Simulation summary

compound; case; method; remark; quadrupole coupling C_Q of ¹⁷O [MHz]
low-density amorphous structure of InGaZnO4 at 4.75 grams per cubic centimetre; O atom (bonded to 1 In and 2 Ga at 1.86 to 2.09 Å), defect-free, melt-quenched sample 8; r2SCAN with semicore states; "such values missed their lab check; a learned potential made the glass"; 5.20